Calculated properties

Q: What does r2SCAN+rVV10 give for the TiN/o-Hf0.5Zr0.5O2/TiN stack in short circuit ((001)-oriented Pca2_1 film, N-terminated (111) electrodes) (8 cation planes thick, ordered alloy, rock-salt TiN strained to fit the film, abrupt single-domain model, polarization counted from cubic fluorite, with 1/2 O added and 1/2 H added for each outermost cation at its top interface, polarized away from the top interface) (remark: not checked against measurements; an electrode reconstructed)?
A: The out-of-plane polarization change ΔP_z from cubic fluorite to the film-center structure at zero field is 63.8 μC/cm², the electric displacement D at the film center is 66.7 μC/cm² and the out-of-plane strain at the film centre with respect to bulk constrained to the same in-plane lattice is -0.6 %.